BaCuBi₂ in #129 by r²SCAN+rVV10 => volume-specific absorption cross-section σ_abs/V of a small sphere in H₂O (400–700 nm) 20 μm²/μm³, volume-specific absorption cross-section σ_abs/V of a small sphere in H₂O (700–1350 nm) 6.5 μm²/μm³
Mo2Rh6Pt in Fmmm by r²SCAN => volume-specific absorption cross-section σ_abs/V of a small sphere in H₂O (400–700 nm) 6.6 μm²/μm³, volume-specific absorption cross-section σ_abs/V of a small sphere in H₂O (700–1350 nm) 2.0 μm²/μm³
Sc₃Ir₂PdAl₃ in #189 by r²SCAN => volume-specific absorption cross-section σ_abs/V of a small sphere in H₂O (400–700 nm) 14 μm²/μm³, volume-specific absorption cross-section σ_abs/V of a small sphere in H₂O (700–1350 nm) 5.8 μm²/μm³
MgIr₂Al₂ in #127 by r²SCAN => volume-specific absorption cross-section σ_abs/V of a small sphere in H₂O (400–700 nm) 17 μm²/μm³, volume-specific absorption cross-section σ_abs/V of a small sphere in H₂O (700–1350 nm) 6.9 μm²/μm³
CaPd₂Zn in #166 by r²SCAN => volume-specific absorption cross-section σ_abs/V of a small sphere in H₂O (400–700 nm) 27 μm²/μm³, volume-specific absorption cross-section σ_abs/V of a small sphere in H₂O (700–1350 nm) 8.3 μm²/μm³
Sc₃Ir₂ in #164 by r²SCAN => volume-specific absorption cross-section σ_abs/V of a small sphere in H₂O (400–700 nm) 14 μm²/μm³, volume-specific absorption cross-section σ_abs/V of a small sphere in H₂O (700–1350 nm) 7.2 μm²/μm³
AgAu2Zn4 in P21/m by r²SCAN => volume-specific absorption cross-section σ_abs/V of a small sphere in H₂O (400–700 nm) 9.5 μm²/μm³, volume-specific absorption cross-section σ_abs/V of a small sphere in H₂O (700–1350 nm) 2.7 μm²/μm³
TiWP₂ in #44 by r²SCAN => volume-specific absorption cross-section σ_abs/V of a small sphere in H₂O (400–700 nm) 11 μm²/μm³, volume-specific absorption cross-section σ_abs/V of a small sphere in H₂O (700–1350 nm) 3.8 μm²/μm³
Ca3Zn4Si4 in Immm by r²SCAN => volume-specific absorption cross-section σ_abs/V of a small sphere in H₂O (400–700 nm) 9.7 μm²/μm³, volume-specific absorption cross-section σ_abs/V of a small sphere in H₂O (700–1350 nm) 8.2 μm²/μm³
NiPt₂Zn₃ in #123 by r²SCAN => volume-specific absorption cross-section σ_abs/V of a small sphere in H₂O (400–700 nm) 21 μm²/μm³, volume-specific absorption cross-section σ_abs/V of a small sphere in H₂O (700–1350 nm) 5.1 μm²/μm³
Au₆Ga₂Al in #12 by r²SCAN => volume-specific absorption cross-section σ_abs/V of a small sphere in H₂O (400–700 nm) 15 μm²/μm³, volume-specific absorption cross-section σ_abs/V of a small sphere in H₂O (700–1350 nm) 2.5 μm²/μm³
Cu2Au6Ge in C2/m by r²SCAN => volume-specific absorption cross-section σ_abs/V of a small sphere in H₂O (400–700 nm) 20 μm²/μm³, volume-specific absorption cross-section σ_abs/V of a small sphere in H₂O (700–1350 nm) 3.3 μm²/μm³
NbRuPt2 in P4/mmm by r²SCAN => volume-specific absorption cross-section σ_abs/V of a small sphere in H₂O (400–700 nm) 7.3 μm²/μm³, volume-specific absorption cross-section σ_abs/V of a small sphere in H₂O (700–1350 nm) 2.6 μm²/μm³
Nb3C2P in P63/mmc by r²SCAN => volume-specific absorption cross-section σ_abs/V of a small sphere in H₂O (400–700 nm) 15 μm²/μm³, volume-specific absorption cross-section σ_abs/V of a small sphere in H₂O (700–1350 nm) 3.7 μm²/μm³
Hf₃CoPd₂Al₃ in #189 by r²SCAN => volume-specific absorption cross-section σ_abs/V of a small sphere in H₂O (400–700 nm) 12 μm²/μm³, volume-specific absorption cross-section σ_abs/V of a small sphere in H₂O (700–1350 nm) 3.8 μm²/μm³
SrMg9Cu3 in C2/m by r²SCAN => volume-specific absorption cross-section σ_abs/V of a small sphere in H₂O (400–700 nm) 15 μm²/μm³, volume-specific absorption cross-section σ_abs/V of a small sphere in H₂O (700–1350 nm) 2.6 μm²/μm³
HoCu₂Ge₂ in #139 by r²SCAN => volume-specific absorption cross-section σ_abs/V of a small sphere in H₂O (400–700 nm) 16 μm²/μm³, volume-specific absorption cross-section σ_abs/V of a small sphere in H₂O (700–1350 nm) 5.4 μm²/μm³
Pt₂CuSn in #123 by r²SCAN => volume-specific absorption cross-section σ_abs/V of a small sphere in H₂O (400–700 nm) 15 μm²/μm³, volume-specific absorption cross-section σ_abs/V of a small sphere in H₂O (700–1350 nm) 6.6 μm²/μm³
Zr₅C₃N₂ in #166 by r²SCAN => volume-specific absorption cross-section σ_abs/V of a small sphere in H₂O (400–700 nm) 16 μm²/μm³, volume-specific absorption cross-section σ_abs/V of a small sphere in H₂O (700–1350 nm) 16 μm²/μm³
YAu₇Ga₅ in #44 by r²SCAN => volume-specific absorption cross-section σ_abs/V of a small sphere in H₂O (400–700 nm) 14 μm²/μm³, volume-specific absorption cross-section σ_abs/V of a small sphere in H₂O (700–1350 nm) 2.6 μm²/μm³
Ba10Ge7O3 in P-6m2 by r²SCAN => volume-specific absorption cross-section σ_abs/V of a small sphere in H₂O (400–700 nm) 13 μm²/μm³, volume-specific absorption cross-section σ_abs/V of a small sphere in H₂O (700–1350 nm) 8.0 μm²/μm³
Mg₃Ag₁₂Zn in #123 by r²SCAN => volume-specific absorption cross-section σ_abs/V of a small sphere in H₂O (400–700 nm) 30 μm²/μm³, volume-specific absorption cross-section σ_abs/V of a small sphere in H₂O (700–1350 nm) 0.49 μm²/μm³
stannite-type Cu₂HgSnS₄ by r²SCAN => volume-specific absorption cross-section σ_abs/V of a small sphere in H₂O (400–700 nm) 9.6 μm²/μm³, volume-specific absorption cross-section σ_abs/V of a small sphere in H₂O (700–1350 nm) 3.5 μm²/μm³
Hf₄Mn₃Ru in #123 by r²SCAN => volume-specific absorption cross-section σ_abs/V of a small sphere in H₂O (400–700 nm) 10 μm²/μm³, volume-specific absorption cross-section σ_abs/V of a small sphere in H₂O (700–1350 nm) 4.9 μm²/μm³
La₃Rh₂PdIn₃ in #189 by r²SCAN => volume-specific absorption cross-section σ_abs/V of a small sphere in H₂O (400–700 nm) 16 μm²/μm³, volume-specific absorption cross-section σ_abs/V of a small sphere in H₂O (700–1350 nm) 6.3 μm²/μm³
V₂Ru₃Ir₃ in #187 by r²SCAN => volume-specific absorption cross-section σ_abs/V of a small sphere in H₂O (400–700 nm) 5.3 μm²/μm³, volume-specific absorption cross-section σ_abs/V of a small sphere in H₂O (700–1350 nm) 2.7 μm²/μm³
Mn₅Ir in #65 by r²SCAN => volume-specific absorption cross-section σ_abs/V of a small sphere in H₂O (400–700 nm) 10 μm²/μm³, volume-specific absorption cross-section σ_abs/V of a small sphere in H₂O (700–1350 nm) 3.9 μm²/μm³
Sb8Te9 in R-3m by r²SCAN+rVV10 => volume-specific absorption cross-section σ_abs/V of a small sphere in H₂O (400–700 nm) 6.9 μm²/μm³, volume-specific absorption cross-section σ_abs/V of a small sphere in H₂O (700–1350 nm) 1.7 μm²/μm³
Sr₃Cu₄Zn₇ in #12 by r²SCAN => volume-specific absorption cross-section σ_abs/V of a small sphere in H₂O (400–700 nm) 29 μm²/μm³, volume-specific absorption cross-section σ_abs/V of a small sphere in H₂O (700–1350 nm) 4.8 μm²/μm³
Sr₃Pd₂Ga₄ in #12 by r²SCAN => volume-specific absorption cross-section σ_abs/V of a small sphere in H₂O (400–700 nm) 33 μm²/μm³, volume-specific absorption cross-section σ_abs/V of a small sphere in H₂O (700–1350 nm) 7.1 μm²/μm³
Y₈C₄O₃ in #12 by r²SCAN => volume-specific absorption cross-section σ_abs/V of a small sphere in H₂O (400–700 nm) 19 μm²/μm³, volume-specific absorption cross-section σ_abs/V of a small sphere in H₂O (700–1350 nm) 8.7 μm²/μm³
VRuRhAl in #216 by r²SCAN => volume-specific absorption cross-section σ_abs/V of a small sphere in H₂O (400–700 nm) 8.0 μm²/μm³, volume-specific absorption cross-section σ_abs/V of a small sphere in H₂O (700–1350 nm) 2.6 μm²/μm³